{"compound": "Fe3GeO6", "space_group": "P1", "method": "r2SCAN+U", "formation energy [eV per atom]": -1.71}
{"compound": "LiLu2O3(OH)", "space_group": "R3m", "method": "PBE0", "formation energy [eV per atom]": -2.77}
{"compound": "La2Ge2Te", "space_group": "I4/mmm", "method": "DFT (PBE)", "formation energy [eV per atom]": -0.91}
{"compound": "BaBe2(BO3)2", "space_group": "Fddd", "method": "r2SCAN meta-GGA", "formation energy [eV per atom]": -2.95}
{"compound": "NaMgFeF6", "space_group": "P-31c", "method": "r2SCAN+U", "formation energy [eV per atom]": -3.11}
{"compound": "Cs2Ba3I8", "space_group": "R-3m", "method": "DFT (PBE)", "formation energy [eV per atom]": -1.70}
{"compound": "Mn6Be7", "space_group": "R-3m", "method": "r2SCAN meta-GGA", "formation energy [eV per atom]": -0.14}
{"compound": "K2BeSnTe4", "space_group": "I-42m", "method": "r2SCAN+rVV10", "formation energy [eV per atom]": -0.72}
{"compound": "Li2Be2O3", "space_group": "I2_13", "method": "HSE06 hybrid DFT", "formation energy [eV per atom]": -2.36}
{"compound": "CsAgPoTe", "space_group": "P4/nmm", "method": "r2SCAN+rVV10", "formation energy [eV per atom]": -0.51}
{"compound": "Ag3O4", "space_group": "P21/c", "method": "r2SCAN meta-GGA", "formation energy [eV per atom]": -0.09}
{"compound": "GdZrTc4", "space_group": "P-3m1", "method": "r2SCAN meta-GGA", "formation energy [eV per atom]": -0.21}